clean TiN(100) surface, bis(ethylcyclopentadienyl)ruthenium adsorbed on a full inhibitor layer of butanal (bound by butanal → C4H7O* + ½ H2; 5.6 per nm²), less one molecule per cell,, 1.78 nm² supercell, gas pressure 10 Pa / transition-state theory on rev-vdW-DF2//r2SCAN+rVV10 (remark: not checked against measurements; with estimated vibrations) / log10 θ_mol,eq (fractional, non-reactive) at 250 °C: -10.3
amorphous Al2O3 surface with an OH density of 7.2 nm⁻², bis(cyclopentadienyl)dihydridomolybdenum adsorbed on a full inhibitor layer of aniline (bound by aniline + OH* → C6H6N* + H2O; 4.5 per nm²), 1.11 nm² supercell, gas pressure 10 Pa / transition-state theory on rev-vdW-DF2//r2SCAN+rVV10 (remark: not checked against measurements; one patch of a glass that a learned potential made; the slab has a lower form; with estimated vibrations) / log10 θ_mol,eq (fractional, non-reactive) at 250 °C: -9.7